First-principles data

HSE06 predicts that AgAuAlGaSe4 [#82] has a hole mass (harmonic mean over directions) of 0.327 m_e.

PBE0 gives Ga3AlP2As2 [#160] a volume of 21.6 Å³ per atom.

WC predicts that BeCdHgSe3 [#156] (remark: doubtful: the gap is so narrow that the bands may be inverted) has a hole mass (harmonic mean over directions) of 0.090 m_e.

mBEEF gives Nb2Os3Sn2 [#160] (remark: doubtful: the gap is so narrow that the bands may be inverted) a hole mass (harmonic mean over directions) of 0.437 m_e.

PBEsol predicts that VTaNbC3 [#44] has a density of states within about 0.2 eV of the Fermi level of 0.436 states/eV per atom, a shear modulus (Hill average) of 213.9 GPa, a Young's modulus (Hill average) of 525.5 GPa, a Drude plasma energy (mean over directions) of 6.154 eV, a resistivity times mean free path, ρλ (mean over directions) of 7.830 10⁻¹⁶ Ω m² and a Poisson's ratio (Hill average) of 0.229.

N12 gives KCuS [Cmcm] (remark: without LO-TO splitting) a top optical phonon of 253 cm⁻¹.

LDA gives MgS [#136] a calculated smallest direct gap of 3.311 eV.

r2SCAN predicts that YAsO2S [#156] has a calculated smallest direct gap of 2.728 eV.

r2SCAN+rVV10 predicts that Lu2TiO5 [#15] has an energy of formation of -3.70 eV per atom.

PET-OMAD-S (machine-learned potential) gives MgSn2Se3 [#164] an energy of formation of -0.69 eV per atom.

PET-OMAD-S (machine-learned potential) gives BaLaIn2 [P4/mmm] an energy of formation of -0.46 eV per atom.

PBEsol gives ZrCoGe [#129] an energy of formation of -0.76 eV per atom.